DFT results

PbFCl-type BiOBr, (001)-plane biaxial strain: +1.6%
functional: HSE06@PBE
calculated bandgap: 2.92 eV
expt.: unstrained BiOBr (matlockite, P4/nmm): band gap 2.7 eV (approximate value)